First-principles data

Formula, Space group, Theory, Remark, Total magnetic moment per atom [μB per atom]
Ba-In compound Ba2In, Pnma, r2SCAN, the magnetic order is undecided, 0.17
La-Mg-Hg compound LaMgHg, P-62m, r2SCAN, -, 0.00
calcium lead oxide CaPbO3, Cmcm, r2SCAN, -, 0.00
CaLa2SbPo2, P-3m1, r2SCAN+rVV10, -, 0.00
ZrVO3(PO4), R-3, r2SCAN, -, 0.00
Ta2O4(TeO3), C2, r2SCAN+D4, -, 0.00
lanthanum scandium selenide LaScSe3, Pnma, r2SCAN, -, 0.00
Ba-Ir-In compound BaIr2In9, P6/mmm, PBEsol, -, 0.00
Ca-Au-Pb compound Ca2Au2Pb, P4/mbm, r2SCAN, -, 0.00
Zn2Se4O9, P2, r2SCAN+rVV10, -, 0.00
Zr3Sn, P63/mmc, r2SCAN, -, 0.00
Cs2Hg3Ge2S8, P-1, r2SCAN+rVV10, -, 0.00
lanthanum europium aluminum oxide La2EuAl2O7, I4/mmm, r2SCAN, the magnetic order is undecided, 0.57
calcium platinum silicide Ca2Pt2Si, Fdd2, r2SCAN, -, 0.00
CdHf(CN2)3, P-6c2, r2SCAN, -, 0.00
Pb(SCN)2, P-4m2, r2SCAN, -, 0.00
copper scandium chloride CuScCl4, P2/c, r2SCAN+D4, -, 0.00
Hf3Se2Br6, P2/m, rev-vdW-DF2, -, 0.00
Na2C2O4, P2_1/c, r2SCAN, -, 0.00
TbPo, Fm-3m, r2SCAN, 4f moments left out, 0.00
KNO, P2_1/c, r2SCAN, -, 0.00
scandium zirconium aluminum boride ScZrAlB2, P3m1, r2SCAN, -, 0.00
La2O2Se, P-3m1, r2SCAN+rVV10, -, 0.00
Ra2Rh5B4, Fmmm, r2SCAN, -, 0.00